Calculated properties

## CsPrS2 (cesium praseodymium sulfide) (R-3m), pressure: 1 GPa
DFT-PBEsol results
change in volume: -2.332 %

## Sc-Rh-Au-Ga compound Sc4RhAu2Ga (R-3m), pressure: 3 GPa
DFT (r2SCAN) results
change in volume: -2.462 %

## La2Ir3GaSi4 (lanthanum iridium gallium silicide) (P-4m2), pressure: 6 GPa
DFT (r2SCAN) results
change in volume: -3.598 %

## Hf2ZrNbS8 (hafnium zirconium niobium sulfide) (P3m1), pressure: 6 GPa
r²SCAN+D3(BJ) results
change in volume: -10.50 %

## Ca2Sr2SiGe (P-4m2), at 4.5 GPa
hybrid DFT (HSE06) results
change in volume: -10.22 %

## C26H16 (P-1), pressure: 0.5 GPa
r²SCAN+D3(BJ) results
remark: doubtful: two programs disagree under rVV10
change in volume: -4.685 %

## C3H20Cl2N2O5Pt (P-1), at 0.5 GPa
r²SCAN+D3(BJ) results
change in volume: -3.084 %

## SiBi4Te7 (P-3m1), at 2 GPa
r²SCAN+rVV10 results
change in volume: -5.184 %

## CrBiTe2 (chromium bismuth telluride) (R-3m), pressure: 4.5 GPa
DFT-PBEsol results
change in volume: -9.048 %

## CoAu5In2Bi2 (P3m1), at 0.5 GPa
DFT (r2SCAN) results
change in volume: -0.593 %

## Hf2Ti2Cr3N7 (hafnium titanium chromium nitride) (R3m), pressure: 12 GPa
DFT-PBEsol results
change in volume: -3.863 %

## SrZrTeO6 (P312), pressure: 9 GPa
hybrid DFT (HSE06) results
change in volume: -8.485 %

## ZrSnSe2S2 (P-4), at 6 GPa
DFT (r2SCAN) results
change in volume: -20.31 %

## Ca-Ag-Bi compound CaAgBi (P6_3mc), pressure: 2 GPa
DFT (r2SCAN) results
change in volume: -3.712 %

## Ta-Ru compound TaRu2 (P6_422), pressure: 2 GPa
DFT (r2SCAN) results
change in volume: -0.732 %

## Nb2Mo2CN3 (P3m1), at 4.5 GPa
DFT (r2SCAN) results
change in volume: -1.333 %